Crystal, System, Theory, Remark, 298 K reaction enthalpy [eV]
reaction Mo((CH3)3CN)2(N(CH3)2)2(g) + 2 SiH3N(CH3)2(g) → MoSi2(s) + 2 CH3C(CH2)CH3(g) + 2 CH3NCH2(g) + 4 HCN(g) + 9 H2(g), -, ωB97M(2) with measured sublimation enthalpies and rev-vdW-DF2's formation energy of the solid, the same calculation in ωB97M-V missed its lab check, 7.54
reaction 1/3 [CuCl]3(g) + 1/4 (CH3)2NNH2(g) → Cu(s) + 1/4 CH2NH(g) + 1/4 HCN(g) + HCl(g), -, ωB97M(2) with measured sublimation enthalpies, the same calculation in ωB97M-V missed its lab check, 0.50
reaction Ni(EtCp)2(g) + H2(g) + 2 SiH4(g) → NiSi2(s) + 7 C2H4(g), -, ωB97M(2) with measured sublimation enthalpies and rev-vdW-DF2's formation energy of the solid, the same calculation in ωB97M-V missed its lab check, 1.08
reaction Ni(iPr-dad)2(g) + Al(C2H5)3(g) → NiAl(s) + 2 iPr-dad(g) + 3/2 C2H4(g) + 3/2 C2H6(g), "iPr-dad: 1,4-diisopropyl-1,4-diazabutadiene", ωB97M-V with measured sublimation enthalpies and rev-vdW-DF2's formation energy of the solid, this method missed its lab check, -0.87
reaction Mo((CH3)3CN)2Cl2(g) + chd(g) → Mo(s) + C6H6(g) + 2 CH3C(CH2)CH3(g) + H2(g) + N2(g) + 2 HCl(g), "chd: 1,3-cyclohexadiene", CCSD(T) with measured sublimation enthalpies, -, 1.23
"conversion of one WF6(g) with 6 Al(CH3)3(g) to W(s), releasing 6 Al(CH3)2F(g) and 3 C2H6(g)", -, ωB97M-V with measured sublimation enthalpies, this method missed its lab check, -8.29
reaction Ir(cod)Cp(g) + 67/4 O2(g) → Ir(s) + 12 CO2(g) + CO(g) + 17/2 H2O(g), "cod: 1,5-cyclooctadiene", ωB97M-V with measured sublimation enthalpies, this method missed its lab check, -71.95
reaction Co(EtCp)2(g) + H2(g) + 2 SiH4(g) → CoSi2(s) + 7 C2H4(g), -, ωB97M(2) with measured sublimation enthalpies and rev-vdW-DF2's formation energy of the solid, the same calculation in ωB97M-V missed its lab check, 1.58
the reaction Ru(CH3)Cp(CO)2(g) + 2 HCHO(g) → Ru(s) + 3 C2H2(g) + 4 CO(g) + 3 H2(g), -, ωB97M(2) with measured sublimation enthalpies, the same calculation in ωB97M-V missed its lab check, 7.46
reaction Rh(hfac)(CO)2(g) + 9/4 N2H4(g) → Rh(s) + CO2(g) + 4 HCN(g) + 2 CO(g) + 1/4 N2(g) + 6 HF(g), hfac: hexafluoroacetylacetonate, ωB97M-V with measured sublimation enthalpies, this method missed its lab check, -0.13
reaction 5 Al(CH3CH(CH2)CH3)3(g) + Ni(Me-amd)2(g) → NiAl3(s) + 2 Al(CH3CH(CH2)CH3)2(Me-amd)(g) + 11 CH3C(CH2)CH3(g) + 11/2 H2(g), "Me-amd: N,N'-dimethylacetamidinate", ωB97M(2) with measured sublimation enthalpies and rev-vdW-DF2's formation energy of the solid, the same calculation in ωB97M-V missed its lab check, 2.45
reaction 5 Mo(CO)6(g) + 3/2 Si2Cl6(g) + 9/2 H2(g) → Mo5Si3(s) + 30 CO(g) + 9 HCl(g), -, ωB97M(2) with measured sublimation enthalpies and rev-vdW-DF2's formation energy of the solid, the same calculation in ωB97M-V missed its lab check, 18.45
reaction Pt(CH3)2(CO)2(g) + 2 (CH3)2NNH2(g) → Pt(s) + 2 CH3NCH2(g) + 2 HCN(g) + 2 CO(g) + 5 H2(g), -, ωB97M-V with measured sublimation enthalpies, this method missed its lab check, 2.91
reaction Sc(MeCp)3(g) + SiH4(g) → ScSi(s) + 3 cyclo[C(CH2)CHCHCHCH](g) + 7/2 H2(g), -, ωB97M(2) with measured sublimation enthalpies and rev-vdW-DF2's formation energy of the solid, the same calculation in ωB97M-V missed its lab check, 5.44
reaction Ni(acac)2(g) + SiH3N(CH3)2(g) → NiSi(s) + 2 Hacac(g) + CH3NCH2(g) + H2(g), "Hacac: acetylacetone (enol), acac: acetylacetonate", ωB97M(2) with measured sublimation enthalpies and rev-vdW-DF2's formation energy of the solid, the same calculation in ωB97M-V missed its lab check, 0.30
reaction Ti(CH3)2Cp2(g) + 16 SiH2I2(g) → TiSi2(s) + 2 SiI4(g) + 12 SiI2(g) + 12 CH4(g), -, ωB97M-V with measured sublimation enthalpies and rev-vdW-DF2's formation energy of the solid, this method missed its lab check, 4.39
reaction Co(EtCp)2(g) + 5/3 (CH3)2NNH2(g) → Co(s) + 7 C2H4(g) + 10/3 HCN(g), -, ωB97M-V with measured sublimation enthalpies, this method missed its lab check, 5.14
the reaction Ti(N(CH3)2)3Cp(g) + 2 SiHCl3(g) → TiSi(s) + SiCl4(g) + 4 C2H4(g) + 3 HCN(g) + 2 H2(g) + 2 HCl(g), -, ωB97M-V with measured sublimation enthalpies and rev-vdW-DF2's formation energy of the solid, this method missed its lab check, 7.51
reaction WCl6(g) + 2 SiCl4(g) + 7 H2(g) → WSi2(s) + 14 HCl(g), -, CCSD(T) with measured sublimation enthalpies and rev-vdW-DF2's formation energy of the solid, -, 4.58
reaction TaH3Cp2(g) + 2 SiH3CH3(g) → TaSi2(s) + 2 CpH(g) + 2/3 CH3CCH(g) + 31/6 H2(g), -, ωB97M-V with measured sublimation enthalpies and rev-vdW-DF2's formation energy of the solid, this method missed its lab check, 1.94